Calculated properties

Q: What does r2SCAN+rVV10 give for rock salt ZnO with Cd on 4.17% of the cation sites (stress-free, one quasi-random Zn46Cd2O48 cell) (remark: this method missed its lab check)?
A: The E − Ewz is 148.7 meV per formula unit.

Q: What does GGA-PBEsol give for ZB GaN containing 25% gadolinium (cation basis) (zero pressure, one Ga36Gd12N48 SQS) (remark: not checked against measurements)?
A: The E − Ewz is 68.5 meV per formula unit.

Q: What does DFT-LDA give for layered hexagonal (held flat) Al0.67Sc0.33N with compensating vacancies on 2.08% of the cation sites and compensating vacancies on 2.08% of the N sites (zero pressure, one Al31Sc16N47 SQS) (remark: not checked against measurements)?
A: The E − Ewz is 13.0 meV per formula unit.

Task: estimate the HSE06 on r2SCAN+rVV10 geometries result for zinc blende AlN co-doped with 12.5% Zn and 12.5% Si on the cation sites (zero pressure, one Al36Zn6Si6N48 SQS) (remark: not checked against measurements).
Answer: E − Ewz -7.4 meV per formula unit

Q: What does HSE06 on r2SCAN+rVV10 geometries give for layered hexagonal (held flat) AlN with Dy on 16.7% of the cation sites (stress-free, one quasi-random Al40Dy8N48 cell) (remark: not checked against measurements)?
A: The E − Ewz is 247.1 meV per formula unit.

Task: estimate the r2SCAN+rVV10 result for ZB Ga0.75Sc0.25N containing 16.7% gadolinium (cation basis) (zero pressure, one Ga28Sc12Gd8N48 SQS) (remark: not checked against measurements).
Answer: E − Ewz 73.4 meV per formula unit

Task: estimate the DFT-LDA result for zinc blende AlN with In on 50% of the cation sites (stress-free, one quasi-random Al24In24N48 cell) (remark: not checked against measurements).
Answer: E − Ewz 11.0 meV per formula unit

Task: estimate the DFT-LDA result for zinc blende GaN co-doped with 8.33% Sr and 8.33% Ti on the cation sites (zero pressure, one Ga40Sr4Ti4N48 SQS) (remark: not checked against measurements).
Answer: E − Ewz 12.9 meV per formula unit

Q: What does HSE06 on r2SCAN+rVV10 geometries give for ZB GaN containing 16.7% ytterbium (cation basis) (zero pressure, one Ga40Yb8N48 SQS) (remark: not checked against measurements)?
A: The E − Ewz is 48.6 meV per formula unit.

Task: estimate the r2SCAN+rVV10 result for Gd-substituted AlN in the rocksalt structure (Gd cation-site fraction 8.33%) (zero pressure, one Al44Gd4N48 SQS) (remark: this method missed its lab check).
Answer: E − Ewz 379.3 meV per formula unit

Task: estimate the GGA-PBEsol result for zinc blende GaN co-doped with 16.7% Ca and 16.7% Zr on the cation sites (zero pressure, one Ga32Ca8Zr8N48 SQS) (remark: not checked against measurements; sensitive to the k-mesh or electronic state).
Answer: E − Ewz 45.1 meV per formula unit

Task: estimate the GGA-PBEsol result for layered hexagonal (held flat) Al0.75Sc0.25N with Ca on 6.25% of the cation sites and compensating vacancies on 2.08% of the N sites (stress-free, one quasi-random Al33Sc12Ca3N47 cell) (remark: not checked against measurements).
Answer: E − Ewz 51.7 meV per formula unit

Task: estimate the r2SCAN+rVV10 result for layered hexagonal (held flat) AlN with Zn on 25% of the cation sites and Zr on 25% of the cation sites (stress-free, one quasi-random Al24Zn12Zr12N48 cell) (remark: not checked against measurements).
Answer: E − Ewz 123.6 meV per formula unit

Task: estimate the DFT-LDA result for (Mg, Sn)-codoped AlN in the rocksalt structure (4.17% and 4.17% of cation sites, respectively) (zero pressure, one Al44Mg2Sn2N48 SQS) (remark: the same calculation in r2SCAN+rVV10 missed its lab check).
Answer: E − Ewz 218.6 meV per formula unit

Task: estimate the DFT-LDA result for ZB Al0.67Sc0.33N containing 16.7% lutetium (cation basis) (zero pressure, one Al24Sc16Lu8N48 SQS) (remark: not checked against measurements).
Answer: E − Ewz 154.7 meV per formula unit

Q: What does r2SCAN meta-GGA give for Sc-substituted AlN in the rocksalt structure (Sc cation-site fraction 25%) (zero pressure, one Al36Sc12N48 SQS) (remark: the same calculation in r2SCAN+rVV10 missed its lab check)?
A: The E − Ewz is 213.7 meV per formula unit.